diamond cubic silicon, Cu interstitial (Cu(i)), charge state +1 by r2SCAN + T-matrix (remark: not checked against measurements; rough, as an atom is too loosely held to be harmonic) -> ν_res for phonon scattering 1.9 THz
3C-SiC in F-43m, Mo on C's site, charge +2, Mo relaxed off the site by r2SCAN + T-matrix (remark: not checked against measurements; the defect's scattering is probably a little low; a weak resonance can come from the cell's size) -> ν_res for phonon scattering 3.7 THz
cubic diamond (carbon), substitutional Ti (Ti(C)), uncharged by PBEsol (partly with r2SCAN force constants) + T-matrix (remark: not checked against measurements; from a small supercell, whose images affect the defect strongly) -> ν_res for phonon scattering 7.7 THz
zinc blende boron phosphide, As-for-B substitution (As(B)), charge state +2 by PBEsol (partly with r2SCAN force constants) + T-matrix (remark: not checked against measurements; from a small supercell, whose images affect the defect strongly) -> ν_res for phonon scattering 4.7 THz